Relaxed structures from a DFT study of interstitial Zn at the Ga core of the 30° Shockley partial in GaP (F-43m)

They can include metastable forms and reference structures, such as a clean host or a free molecule. Learned potentials proposed many of the starting structures, and made any amorphous part.

The defect in the dipole's cell (Ga288P288Zn, charge -2), relaxed in r2SCAN:
577
Lattice="20.6184 -18.908 0.9328 19.5518 18.908 -0.8187 0 0 15.4207" pbc="T T T"
P 12.017 9.039 -0.342
Ga 27.624 9.864 -0.28
P 16.531 5.892 -0.177
P 23.223 5.895 -0.151
Ga 25.439 6.69 -0.204
P 18.742 9.034 -0.156
P 25.415 9.046 -0.204
Ga 14.258 9.819 -0.221
Ga 20.969 9.823 -0.151
P 14.287 12.187 -0.193
Ga 16.582 3.531 -0.116
Ga 18.76 6.674 -0.147
P 20.978 12.182 -0.114
Ga 16.528 12.967 -0.119
Ga 23.203 12.98 -0.144
P 23.24 15.335 -0.068
Ga 14.515 0.382 0.03
P 16.591 15.329 -0.031
Ga 18.834 16.131 -0.007
P 12.332 -0.41 0.102
Ga 12.432 -2.762 0.249
Ga 25.813 -2.766 0.208
Ga 10.289 -5.923 0.417
P 10.256 -3.594 0.405
P 30.446 -3.5 0.397
Ga 30.415 -5.874 0.504
P 8.07 -6.706 0.569
Ga 5.909 -2.756 0.699
Ga 32.713 -2.781 0.882
P 6.018 -0.397 0.877
Ga 3.845 0.396 0.912
P 39.621 -0.408 1.083
Ga 37.428 0.398 1.141
P 4.074 2.76 1.165
Ga 6.354 3.51 1.245
P 32.923 -0.376 1.308
P 6.393 5.887 1.332
Ga 33.168 3.608 1.45
P 33.202 5.955 1.477
Ga 8.646 6.649 1.5
P 10.973 2.688 1.639
P 30.958 2.882 1.599
Ga 28.757 6.747 1.603
P 28.741 9.091 1.625
Ga 10.9 9.837 1.569
Ga 13.191 3.515 1.732
P 13.16 5.884 1.659
P 26.558 5.913 1.714
Ga 15.394 6.671 1.736
P 15.387 9.036 1.718
Ga 24.3 9.825 1.733
P 9.076 -0.539 1.798
P 28.931 -0.402 1.819
P 17.717 2.745 1.832
P 24.403 2.75 1.827
Ga 19.939 3.528 1.84
Ga 26.608 3.551 1.76
P 19.882 5.888 1.787
Ga 22.104 6.675 1.777
P 22.08 9.033 1.772
Ga 17.621 9.82 1.77
P 17.642 12.182 1.808
P 24.297 12.178 1.769
Ga 19.874 12.974 1.824
Ga 24.53 0.389 1.918
P 19.928 15.335 1.909
Ga 22.163 16.139 1.885
P 15.615 -0.397 1.998
P 22.321 -0.405 1.961
Ga 11.161 0.337 2.021
Ga 17.829 0.387 1.968
P 18.006 -16.14 2.13
Ga 20.236 -15.346 2.1
P 20.226 -3.545 2.101
Ga 15.748 -2.753 2.114
Ga 22.447 -2.764 2.105
P 20.298 -12.984 2.17
Ga 15.866 -12.177 2.223
Ga 22.534 -12.2 2.183
P 15.868 -9.823 2.24
P 22.553 -9.837 2.205
Ga 24.792 -9.059 2.249
Ga 18.089 -9.042 2.201
P 18.065 -6.685 2.18
P 24.782 -6.693 2.217
Ga 13.596 -5.895 2.245
Ga 20.288 -5.904 2.168
P 13.541 -3.542 2.19
P 26.98 -3.537 2.184
Ga 29.228 -2.741 2.228
Ga 27.021 -5.901 2.282
Ga 30.969 0.643 2.311
P 29.281 -9.874 2.393
Ga 11.408 -9.031 2.35
P 11.381 -6.678 2.357
Ga 9.159 -2.757 2.354
P 31.545 -6.695 2.462
Ga 6.96 -5.934 2.519
P 6.974 -3.599 2.589
Ga 33.793 -5.935 2.668
P 33.87 -3.57 2.782
Ga 36.125 -2.783 2.849
Ga 7.253 0.37 2.836
P 2.759 -0.4 2.855
Ga 0.558 0.399 2.921
P 36.351 -0.423 3.06
Ga 34.18 0.389 3.204
P 7.478 2.723 3.197
P 34.256 2.771 3.342
Ga 32.094 6.739 3.415
Ga 9.761 3.437 3.485
Ga 29.884 3.704 3.533
P 9.772 5.833 3.467
P 29.857 6.027 3.529
P 12.02 9.029 3.522
Ga 12.01 6.649 3.565
Ga 25.442 6.692 3.647
P 25.415 9.047 3.65
Ga 14.26 9.815 3.639
Ga 27.63 9.85 3.573
P 14.347 2.733 3.697
P 27.729 2.757 3.673
Ga 16.577 3.523 3.742
Ga 23.283 3.534 3.748
P 16.526 5.885 3.679
P 23.227 5.893 3.701
Ga 18.756 6.67 3.708
P 18.74 9.032 3.699
Ga 20.968 9.822 3.704
P 14.287 12.183 3.674
P 20.98 12.182 3.742
Ga 16.528 12.966 3.742
Ga 23.205 12.978 3.713
Ga 27.817 0.371 3.777
P 21.071 2.744 3.775
P 16.591 15.328 3.841
P 23.248 15.337 3.794
P 18.991 -0.402 3.888
P 25.618 -0.407 3.874
Ga 14.469 0.377 3.923
Ga 21.198 0.385 3.873
Ga 18.831 16.13 3.855
P 21.338 -16.139 4.02
Ga 23.585 -15.351 4.029
P 16.889 -3.546 4.036
Ga 19.101 -2.759 4.014
P 12.248 -0.415 4.023
Ga 16.914 -15.339 4.077
P 16.967 -12.977 4.135
P 23.647 -12.985 4.113
Ga 19.192 -12.193 4.104
P 19.204 -9.832 4.126
Ga 21.433 -9.05 4.128
P 21.415 -6.689 4.103
Ga 16.946 -5.902 4.104
Ga 23.648 -5.912 4.129
P 23.592 -3.551 4.05
Ga 12.424 -2.764 4.126
Ga 25.824 -2.762 4.077
Ga 25.895 -12.211 4.179
P 12.539 -9.826 4.246
P 25.919 -9.839 4.192
Ga 14.755 -9.04 4.174
P 14.73 -6.689 4.154
P 28.174 -6.671 4.241
P 30.446 -3.454 4.246
Ga 28.165 -9.053 4.294
Ga 10.266 -5.891 4.307
Ga 30.418 -5.846 4.339
P 10.217 -3.527 4.322
P 8.063 -6.713 4.428
Ga 5.928 -2.782 4.557
Ga 32.728 -2.742 4.69
P 6.105 -0.418 4.743
Ga 3.9 0.397 4.795
Ga 31.006 0.635 4.779
P 39.6 -0.408 4.945
Ga 37.405 0.398 5.021
P 4.079 2.764 5.025
P 33.049 -0.415 5.109
Ga 6.344 3.537 5.102
P 6.39 5.904 5.189
Ga 33.186 3.622 5.283
P 33.208 5.965 5.324
P 30.984 2.889 5.421
Ga 8.645 6.656 5.357
Ga 10.895 9.851 5.418
P 10.935 2.663 5.506
P 13.15 5.862 5.519
Ga 28.749 6.749 5.479
P 28.74 9.088 5.489
Ga 13.184 3.489 5.593
Ga 26.603 3.546 5.59
P 19.885 5.889 5.64
P 26.553 5.908 5.565
Ga 15.388 6.657 5.593
Ga 22.106 6.674 5.628
P 15.384 9.024 5.575
P 22.078 9.031 5.626
Ga 17.62 9.811 5.626
Ga 24.298 9.82 5.588
P 24.291 12.171 5.629
P 29.05 -0.352 5.699
P 17.728 2.745 5.683
P 24.397 2.747 5.678
Ga 19.946 3.53 5.692
P 17.642 12.173 5.664
Ga 19.873 12.968 5.68
Ga 22.154 16.137 5.742
P 15.682 -0.409 5.815
P 22.306 -0.408 5.819
Ga 17.877 0.388 5.8
Ga 24.508 0.387 5.788
P 19.926 15.329 5.763
P 18.003 -16.14 5.991
Ga 20.234 -15.344 5.958
P 20.297 -12.981 6.026
Ga 22.533 -12.196 6.04
P 18.068 -6.685 6.033
Ga 20.29 -5.904 6.022
P 13.577 -3.571 6.025
P 20.232 -3.546 5.952
P 26.994 -3.52 6.045
Ga 15.775 -2.766 5.958
Ga 22.455 -2.765 5.957
Ga 11.167 0.342 6.016
Ga 15.872 -12.173 6.074
P 15.871 -9.821 6.093
P 22.554 -9.832 6.061
Ga 24.794 -9.053 6.109
Ga 18.092 -9.041 6.055
P 24.788 -6.685 6.075
Ga 13.617 -5.923 6.09
Ga 27.028 -5.89 6.143
Ga 29.236 -2.691 6.087
Ga 11.421 -9.077 6.185
P 11.412 -6.738 6.176
P 29.281 -9.868 6.251
P 31.532 -6.673 6.307
Ga 6.956 -5.958 6.381
Ga 9.166 -2.887 6.364
Ga 33.782 -5.918 6.525
P 6.951 -3.618 6.471
P 33.829 -3.551 6.628
Ga 36.09 -2.77 6.705
P 2.74 -0.401 6.694
Ga 0.548 0.402 6.759
Ga 7.067 0.388 6.76
P 36.264 -0.403 6.932
P 7.457 2.727 7.049
P 9.159 -0.604 7.079
Ga 34.061 0.421 7.068
P 34.233 2.788 7.197
P 9.765 5.836 7.323
Ga 32.092 6.723 7.271
Ga 9.758 3.444 7.36
Ga 29.877 3.617 7.366
P 29.868 5.967 7.376
Ga 12.007 6.652 7.418
P 12.015 9.033 7.369
Ga 27.622 9.844 7.431
P 14.373 2.733 7.55
P 27.701 2.777 7.522
P 16.534 5.89 7.534
Ga 25.435 6.687 7.497
P 25.411 9.04 7.503
Ga 14.257 9.815 7.49
P 14.284 12.183 7.52
Ga 27.86 0.42 7.585
P 21.071 2.743 7.63
Ga 16.595 3.532 7.593
Ga 23.283 3.534 7.602
P 23.222 5.892 7.555
Ga 18.763 6.672 7.563
P 18.741 9.031 7.556
Ga 20.968 9.818 7.56
P 20.973 12.176 7.6
Ga 16.525 12.965 7.591
Ga 23.196 12.968 7.573
P 18.985 -0.403 7.749
P 25.653 -0.395 7.711
Ga 14.624 0.384 7.744
Ga 21.189 0.384 7.732
P 16.587 15.327 7.679
P 23.218 15.324 7.654
Ga 18.825 16.13 7.703
P 12.47 -0.45 7.824
P 21.336 -16.138 7.876
Ga 16.903 -15.341 7.934
Ga 23.582 -15.347 7.891
P 16.895 -3.55 7.893
P 23.596 -3.545 7.906
Ga 19.105 -2.76 7.867
Ga 25.829 -2.751 7.938
P 16.961 -12.978 7.992
P 23.644 -12.984 7.968
Ga 19.187 -12.193 7.961
Ga 25.894 -12.215 8.045
P 19.202 -9.831 7.981
Ga 14.753 -9.051 8.031
Ga 21.432 -9.048 7.984
P 14.734 -6.698 8.014
P 21.416 -6.687 7.959
Ga 16.948 -5.906 7.96
Ga 23.649 -5.907 7.987
Ga 12.492 -2.815 7.969
P 12.536 -9.84 8.105
P 25.917 -9.842 8.053
P 28.167 -6.672 8.101
Ga 10.322 -6.057 8.145
P 30.421 -3.452 8.097
Ga 28.161 -9.053 8.153
Ga 30.409 -5.843 8.197
P 10.346 -3.749 8.154
P 8.071 -6.729 8.284
Ga 5.877 -2.78 8.425
Ga 32.686 -2.717 8.547
P 5.925 -0.414 8.627
Ga 3.773 0.41 8.673
P 39.597 -0.408 8.785
Ga 37.405 0.397 8.849
P 4.061 2.765 8.889
P 32.866 -0.364 8.953
Ga 6.345 3.51 8.982
P 6.389 5.885 9.053
Ga 33.164 3.61 9.153
P 33.2 5.957 9.188
Ga 8.642 6.651 9.22
P 10.988 2.682 9.343
P 30.943 2.914 9.297
Ga 28.751 6.746 9.311
P 28.744 9.084 9.336
Ga 10.894 9.849 9.27
P 9.224 -0.617 9.363
Ga 13.213 3.515 9.443
P 13.163 5.882 9.369
P 26.551 5.92 9.417
Ga 15.398 6.67 9.447
P 15.385 9.034 9.43
Ga 24.303 9.823 9.444
P 28.876 -0.398 9.548
P 17.732 2.746 9.541
P 24.397 2.749 9.533
Ga 19.949 3.531 9.549
Ga 26.596 3.565 9.454
P 19.888 5.89 9.497
Ga 22.109 6.676 9.486
P 22.083 9.033 9.482
Ga 17.62 9.817 9.481
P 17.635 12.178 9.519
P 24.302 12.176 9.481
Ga 19.865 12.968 9.537
Ga 24.516 0.388 9.627
P 19.908 15.328 9.62
Ga 22.135 16.133 9.604
P 15.697 -0.407 9.7
P 22.31 -0.405 9.669
Ga 11.324 0.35 9.697
Ga 17.888 0.389 9.675
P 18 -16.142 9.842
Ga 20.229 -15.344 9.814
P 20.227 -3.546 9.808
Ga 15.789 -2.765 9.82
Ga 22.448 -2.764 9.81
P 20.293 -12.982 9.882
Ga 15.864 -12.178 9.933
Ga 22.529 -12.198 9.897
P 22.549 -9.835 9.917
Ga 18.088 -9.043 9.912
P 18.066 -6.686 9.891
P 24.778 -6.692 9.933
Ga 20.288 -5.904 9.878
P 13.595 -3.575 9.899
P 26.974 -3.533 9.91
Ga 30.919 0.648 9.855
P 15.867 -9.824 9.953
Ga 24.789 -9.057 9.968
Ga 13.624 -5.928 9.952
Ga 27.016 -5.897 10.005
Ga 9.217 -2.904 10.033
Ga 29.219 -2.724 9.967
P 29.278 -9.872 10.107
Ga 11.43 -9.095 10.06
P 11.429 -6.765 10.067
P 31.531 -6.681 10.156
Ga 6.968 -5.94 10.234
P 6.982 -3.596 10.301
Ga 33.779 -5.918 10.369
P 33.84 -3.551 10.455
Ga 36.1 -2.783 10.548
Ga 7.237 0.321 10.512
P 2.675 -0.407 10.572
Ga 0.499 0.403 10.63
P 36.301 -0.42 10.765
Ga 34.107 0.365 10.867
P 7.516 2.676 10.894
P 34.236 2.754 11.045
Ga 32.097 6.734 11.137
Ga 9.795 3.426 11.214
Ga 29.873 3.722 11.238
P 9.777 5.826 11.172
P 29.854 6.04 11.24
P 12.015 9.036 11.223
Ga 12.012 6.656 11.272
Ga 14.255 9.823 11.345
Ga 27.632 9.847 11.285
Ga 27.748 0.432 11.438
P 14.368 2.739 11.405
P 27.707 2.799 11.372
Ga 16.591 3.53 11.45
P 16.534 5.891 11.388
P 23.228 5.894 11.412
Ga 18.763 6.673 11.419
Ga 25.442 6.694 11.357
P 18.743 9.033 11.409
P 25.417 9.046 11.361
Ga 20.97 9.821 11.415
P 14.276 12.192 11.375
Ga 16.518 12.967 11.45
Ga 23.203 12.976 11.424
P 21.072 2.744 11.488
Ga 23.283 3.535 11.459
P 20.978 12.18 11.451
P 16.573 15.329 11.543
P 23.242 15.331 11.495
P 18.997 -0.401 11.617
P 25.584 -0.411 11.586
Ga 14.546 0.382 11.594
Ga 21.202 0.386 11.593
Ga 18.813 16.129 11.565
P 21.325 -16.139 11.734
Ga 19.108 -2.759 11.728
P 12.362 -0.423 11.668
Ga 16.896 -15.348 11.785
Ga 23.575 -15.347 11.754
P 16.957 -12.983 11.847
P 23.64 -12.984 11.826
Ga 19.182 -12.196 11.817
P 19.196 -9.834 11.839
Ga 21.426 -9.052 11.84
P 21.407 -6.691 11.816
Ga 16.95 -5.902 11.82
Ga 23.639 -5.911 11.844
P 23.573 -3.55 11.758
P 16.898 -3.546 11.759
Ga 12.458 -2.782 11.808
Ga 25.805 -2.771 11.809
Ga 25.894 -12.222 11.904
P 25.918 -9.848 11.908
Ga 14.757 -9.042 11.892
P 14.737 -6.692 11.879
P 12.545 -9.836 11.979
Ga 28.16 -9.048 12.008
P 28.17 -6.669 11.957
Ga 10.303 -5.959 11.982
Ga 30.412 -5.822 12.04
P 10.285 -3.626 11.974
P 30.429 -3.452 11.953
P 8.076 -6.718 12.137
Ga 5.911 -2.754 12.267
Ga 30.936 0.688 12.315
Ga 32.691 -2.762 12.377
P 6.024 -0.402 12.427
Ga 3.846 0.39 12.478
P 39.565 -0.408 12.659
Ga 37.372 0.397 12.724
P 4.079 2.753 12.732
P 32.963 -0.412 12.83
Ga 6.37 3.474 12.824
P 6.4 5.862 12.897
Ga 33.179 3.616 12.991
P 33.206 5.961 13.046
P 30.974 2.893 13.119
Ga 8.647 6.644 13.066
Ga 10.892 9.854 13.124
P 9.074 -0.555 13.21
P 10.981 2.678 13.207
P 13.162 5.882 13.224
Ga 28.752 6.752 13.198
P 28.742 9.092 13.205
P 28.976 -0.345 13.333
Ga 13.198 3.512 13.3
Ga 26.595 3.56 13.306
P 26.552 5.919 13.28
Ga 15.395 6.671 13.301
Ga 22.108 6.677 13.341
P 15.386 9.036 13.282
P 22.082 9.034 13.337
Ga 17.621 9.818 13.335
Ga 24.303 9.827 13.3
P 24.301 12.179 13.334
P 17.727 2.747 13.398
P 24.394 2.751 13.393
Ga 19.946 3.53 13.406
P 19.887 5.89 13.352
P 17.64 12.179 13.371
Ga 19.872 12.971 13.388
Ga 22.155 16.137 13.446
P 15.66 -0.4 13.545
P 22.298 -0.407 13.543
Ga 17.861 0.389 13.524
Ga 24.499 0.39 13.507
P 19.924 15.33 13.468
Ga 11.16 0.319 13.571
P 17.989 -16.142 13.699
Ga 20.221 -15.346 13.67
P 20.289 -12.984 13.737
Ga 20.286 -5.904 13.738
P 13.565 -3.552 13.748
P 20.224 -3.545 13.672
Ga 15.765 -2.757 13.674
Ga 22.447 -2.766 13.672
Ga 15.868 -12.173 13.789
Ga 22.525 -12.2 13.753
P 15.867 -9.82 13.813
P 22.546 -9.838 13.771
Ga 24.785 -9.061 13.819
Ga 18.088 -9.041 13.771
P 18.063 -6.684 13.753
P 24.775 -6.699 13.784
Ga 13.609 -5.905 13.805
Ga 27.005 -5.88 13.848
P 26.956 -3.531 13.753
Zn 29.165 -2.761 13.771
Ga 11.419 -9.058 13.912
P 11.405 -6.717 13.907
Ga 9.172 -2.758 13.905
P 29.28 -9.877 13.957
P 31.526 -6.675 14.012
Ga 6.964 -5.926 14.085
Ga 33.774 -5.917 14.232
P 6.976 -3.59 14.157
P 33.82 -3.549 14.329
Ga 36.082 -2.778 14.413
P 2.725 -0.403 14.396
Ga 7.302 0.316 14.431
Ga 0.541 0.4 14.465
P 36.265 -0.411 14.648
Ga 34.073 0.42 14.786
P 7.505 2.69 14.771
Ga 30.959 -0.795 14.891
P 34.229 2.787 14.909
P 9.777 5.834 15.028
Ga 32.088 6.735 14.991
Ga 9.779 3.437 15.061
Ga 29.883 3.597 15.087
P 29.872 5.955 15.092
Ga 12.011 6.659 15.125
P 27.698 2.784 15.235
Ga 27.847 0.43 15.275
P 14.36 2.741 15.261
P 21.068 2.744 15.346
Ga 23.282 3.536 15.318
P 25.652 -0.403 15.423
P 18.965 -0.4 15.476
Ga 21.176 0.384 15.455
P 21.336 -16.14 15.58
Ga 23.586 -15.352 15.594
Ga 16.9 -15.342 15.646
P 16.877 -3.541 15.615
P 23.58 -3.548 15.623
Ga 19.092 -2.758 15.585
P 16.96 -12.98 15.703
P 23.645 -12.988 15.675
Ga 19.186 -12.195 15.673
Ga 25.898 -12.227 15.743
P 19.201 -9.834 15.694
Ga 21.43 -9.051 15.695
Ga 14.746 -9.037 15.747
P 14.719 -6.682 15.734
P 21.413 -6.69 15.671
Ga 16.937 -5.898 15.677
Ga 23.645 -5.909 15.694
P 25.917 -9.853 15.755
P 12.527 -9.821 15.832
P 28.164 -6.68 15.802
Ga 28.159 -9.057 15.857
